Computed values

Q: What does MACE-MPA-0 (machine-learned potential) give for the (001) facet of baddeleyite-type NOTa (10.3 Å film)?
A: The surface energy per unit area is 1.40 J/m².

Q: What does GGA-PBEsol give for a neutral Cu interstitial in SnOS (P213) (24-atom cell, from the pure elements)?
A: The energy of formation is 1.18 eV.

Q: What does GGA-PBEsol give for a (001) film of lithium fluoride (about 10 Å thick)?
A: The ionisation energy is 7.67 eV.

Task: estimate the LDA result for the point defect Pb_i[0] in Ge6PbSi4Sn (Pm) (24-atom cell, from the pure elements) (remark: doubtful: it includes the strain energy of another functional's geometry).
Answer: energy of formation 2.64 eV